DFT results

| formula | space group | functional | result | measured |
|---|---|---|---|---|
| Br2NbS2 | P-1 | r²SCAN+rVV10, averaged at 300 K | direction-averaged hole mass 2.87 m_e | - |
| BN2Na3 | I4/mmm | a calculation of effective masses (r²SCAN on HSE06's structure, without spin-orbit coupling) | direction-averaged hole mass 2.84 m_e; electron effective mass for density of states calculations 0.45 m_e; minimum directional electron effective mass 0.38 m_e; m*_e along the heaviest axis 0.66 m_e; energy of the next band above the CBM at the same k-point, relative to the CBM 3.23 eV; hole DOS mass 11.02 m_e | - |
| Ba2ZnO2Te | P4/mmm | r²SCAN, averaged at 300 K | direction-averaged hole mass 0.68 m_e | - |
| La2O4SiTe | Pbcm | r²SCAN, averaged at 300 K | direction-averaged hole mass 0.98 m_e | - |
| GeO6TeZn | P312 | PBE, averaged at 300 K | direction-averaged hole mass 3.96 m_e | - |
| HfO6RaSnSr | Pmmm | a calculation of effective masses (r²SCAN on HSE06's structure, without spin-orbit coupling) | direction-averaged hole mass 2.05 m_e; electron effective mass for density of states calculations 0.36 m_e; minimum directional electron effective mass 0.31 m_e; m*_e along the heaviest axis 0.48 m_e; energy of the next band above the CBM at the same k-point, relative to the CBM 1.12 eV; hole DOS mass 5.14 m_e | - |
| I2OSi2 | C2/m | r²SCAN+D4, averaged at 300 K | direction-averaged hole mass 0.37 m_e | - |
| half-Heusler RhSbTi | F-43m | r²SCAN, averaged at 300 K | direction-averaged hole mass 0.94 m_e | - |
| barium lead selenide BaPb3Se4 | Pm-3m | r²SCAN+rVV10, averaged at 300 K | direction-averaged hole mass 0.21 m_e | - |
| Pd3P2S8 | P-3m1 | a calculation of effective masses (r²SCAN on HSE06's structure, without spin-orbit coupling) | direction-averaged hole mass 2.50 m_e; electron effective mass for density of states calculations 1.54 m_e; minimum directional electron effective mass 0.96 m_e; m*_e along the heaviest axis 1.06 m_e; energy of the next band above the CBM at the same k-point, relative to the CBM 0.51 eV; hole DOS mass 5.32 m_e | - |
| half-Heusler RhScTe | - | r²SCAN+rVV10, averaged at 300 K | direction-averaged hole mass 0.31 m_e | - |
| double perovskite GeLa2MgO6 | - | r²SCAN, averaged at 300 K | direction-averaged hole mass 1.91 m_e | - |
| Br2Pb2Se | P-3m1 | r²SCAN+rVV10, averaged at 300 K | direction-averaged hole mass 0.62 m_e | - |
| strontium tin sulfide SrSnS3 | Pnma | r²SCAN, averaged at 300 K | direction-averaged hole mass 1.02 m_e | - |
| AsIn3SSe2 | R3m | a calculation of effective masses (r²SCAN on HSE06+D3's structure, without spin-orbit coupling) | direction-averaged hole mass 0.73 m_e; electron effective mass for density of states calculations 0.10 m_e; minimum directional electron effective mass 0.11 m_e; m*_e along the heaviest axis 0.12 m_e; energy of the next band above the CBM at the same k-point, relative to the CBM 1.63 eV; hole DOS mass 1.91 m_e | - |
| polonium dioxide (PoO2) | P-3m1 | r²SCAN+D4, averaged at 300 K | direction-averaged hole mass 1.40 m_e | - |
| calcium lead bromide CaPbBr4 | P21/c | r²SCAN, averaged at 300 K | direction-averaged hole mass 0.84 m_e | - |
| SrCaSn intermetallic | Pnma | r²SCAN, averaged at 300 K | direction-averaged hole mass 0.57 m_e | - |
| CrGeInS4 | P2/m | r²SCAN, averaged at 300 K | direction-averaged hole mass 0.48 m_e | - |
| chromium(II) bromide (CrBr2) | C2/m | r²SCAN+rVV10, averaged at 300 K | direction-averaged hole mass 2.99 m_e | - |
| copper beryllium gallium selenide CuBe2GaSe4 | I-4 | r²SCAN, averaged at 300 K | direction-averaged hole mass 0.83 m_e | - |
| GaSe | R3m | a calculation of effective masses (r²SCAN on HSE06's structure, without spin-orbit coupling) | direction-averaged hole mass 0.86 m_e; electron effective mass for density of states calculations 0.20 m_e; minimum directional electron effective mass 0.16 m_e; m*_e along the heaviest axis 0.35 m_e; energy of the next band above the CBM at the same k-point, relative to the CBM 1.20 eV; hole DOS mass 2.76 m_e | GaSe (phase not stated): hole mass 0.5 m_e (density-of-states, approximate value, p-type, Hall constant), electron mass 0.17 m_e (in the basal plane, direct-gap conduction band minimum) |
| BaLi2Se4Si | I-42m | r²SCAN+rVV10, averaged at 300 K | direction-averaged hole mass 0.79 m_e | - |
| potassium zirconate (K2ZrO3) | Cmcm | r²SCAN, averaged at 300 K | direction-averaged hole mass 2.21 m_e | - |
| In2AlAsSe3 | P3m1 | a calculation of effective masses (r²SCAN on HSE06+D3's structure, without spin-orbit coupling) | direction-averaged hole mass 0.91 m_e; electron effective mass for density of states calculations 0.12 m_e; minimum directional electron effective mass 0.12 m_e; m*_e along the heaviest axis 0.14 m_e; energy of the next band above the CBM at the same k-point, relative to the CBM 1.51 eV; hole DOS mass 2.30 m_e | - |
| Zn2SeCl2 | C2 | r²SCAN+rVV10, averaged at 300 K | direction-averaged hole mass 0.88 m_e | - |
| strontium zirconium nitride SrZrN2 | P4/nmm | r²SCAN, averaged at 300 K | direction-averaged hole mass 0.69 m_e | - |
| tetragonal strontium bismuth tantalate | - | r²SCAN, averaged at 300 K | direction-averaged hole mass 3.85 m_e | - |
| lanthanum indium oxide LaIn3O6 | R-3 | a calculation of effective masses (r²SCAN on HSE06's structure, without spin-orbit coupling) | direction-averaged hole mass 4.99 m_e; electron effective mass for density of states calculations 0.37 m_e; minimum directional electron effective mass 0.36 m_e; m*_e along the heaviest axis 0.41 m_e; energy of the next band above the CBM at the same k-point, relative to the CBM 2.65 eV; hole DOS mass 22.22 m_e | - |
| ClTeY | Pmmn | a calculation of effective masses (r²SCAN on HSE06+D3's structure, without spin-orbit coupling) | direction-averaged hole mass 0.47 m_e; electron effective mass for density of states calculations 2.08 m_e; minimum directional electron effective mass 0.99 m_e; m*_e along the heaviest axis 1.48 m_e; energy of the next band above the CBM at the same k-point, relative to the CBM 0.02 eV; hole DOS mass 0.84 m_e | - |
| sodium cadmium antimonide NaCdSb | Pnma | a calculation of effective masses (r²SCAN on HSE06+D3's structure, without spin-orbit coupling) | direction-averaged hole mass 0.36 m_e; electron effective mass for density of states calculations 0.28 m_e; minimum directional electron effective mass 0.10 m_e; m*_e along the heaviest axis 2.28 m_e; energy of the next band above the CBM at the same k-point, relative to the CBM 0.40 eV; hole DOS mass 0.57 m_e | - |
| inverse spinel zinc orthostannate | Imma | r²SCAN, averaged at 300 K | direction-averaged hole mass 2.26 m_e | - |